First-principles data

According to r2SCANh, BaKNbS4 (space group No. 82) has a total magnetic moment per atom of 0.0 Bohr magnetons per atom.
At the DFT (PBE) level, chromium orthoborate (CrBO3) (space group No. 12) shows a total magnetic moment per atom of 0.0 Bohr magnetons per atom.
At the r2SCAN meta-GGA level, trilithium bismuthide (Li3Bi) (space group No. 191) shows a total magnetic moment per atom of 0.0 Bohr magnetons per atom.
At the r2SCAN meta-GGA level, Na2PRb (space group No. 225) shows a total magnetic moment per atom of 0.0 Bohr magnetons per atom.
At the r2SCAN meta-GGA level, IMn2Th2 (space group No. 63) shows a total magnetic moment per atom of 0.0 Bohr magnetons per atom.
According to DFT (PBE), CeRbTe2 (space group No. 166) has a total magnetic moment per atom of 0.2 Bohr magnetons per atom.
According to r2SCAN meta-GGA, Cr3MnB2 (space group F222) has a total magnetic moment per atom of 0.0 Bohr magnetons per atom.
According to r2SCAN meta-GGA, GeNa4S4 (space group No. 114) has a total magnetic moment per atom of 0.0 Bohr magnetons per atom.
According to DFT (PBE), SrMg2As2 (space group I4/mmm) has a total magnetic moment per atom of 0.0 Bohr magnetons per atom.
At the r2SCAN+U level, F8RuV (space group No. 2) shows a total magnetic moment per atom of 0.0 Bohr magnetons per atom.
At the DFT (PBE) level, NiAs-type cobalt monoantimonide (space group No. 194) shows a total magnetic moment per atom of 0.0 Bohr magnetons per atom.
According to r2SCAN meta-GGA, lithium metagermanate (Li2GeO3) (space group No. 9) has a total magnetic moment per atom of 0.0 Bohr magnetons per atom.
According to r2SCAN meta-GGA, CsHgLuTe3 (space group No. 63) has a total magnetic moment per atom of 0.0 Bohr magnetons per atom.
At the r2SCAN+U level, TlCr2O4 (space group Fd-3m) (remark: the magnetic order is undecided) shows a total magnetic moment per atom of 0.0 Bohr magnetons per atom.
According to r2SCAN+rVV10, AlAs2LiNa2 (space group No. 72) has a total magnetic moment per atom of 0.0 Bohr magnetons per atom.
According to DFT (PBE), Cs4TiS4 (space group P-43m) has a total magnetic moment per atom of 0.0 Bohr magnetons per atom.
At the r2SCAN+rVV10 level, LaN4PTh (space group No. 6) shows a total magnetic moment per atom of 0.0 Bohr magnetons per atom.
At the DFT (PBE) level, H3NaNi (space group No. 221) shows a total magnetic moment per atom of 0.0 Bohr magnetons per atom.
According to r2SCAN meta-GGA, HgNi4Np (space group No. 216) has a total magnetic moment per atom of 0.0 Bohr magnetons per atom.
According to r2SCAN+rVV10, As2CsNaSn (space group No. 119) has a total magnetic moment per atom of 0.0 Bohr magnetons per atom.
According to r2SCAN+rVV10, Li2S4SiZn (space group No. 82) has a total magnetic moment per atom of 0.0 Bohr magnetons per atom.
At the DFT (PBE) level, Gd2Mg3Au5 (space group R-3m) shows a total magnetic moment per atom of 0.0 Bohr magnetons per atom.
At the r2SCAN+U level, MnO (space group Cmcm) shows a total magnetic moment per atom of 0.0 Bohr magnetons per atom.
At the r2SCAN meta-GGA level, dipotassium telluride (K2Te) (space group No. 194) shows a total magnetic moment per atom of 0.0 Bohr magnetons per atom.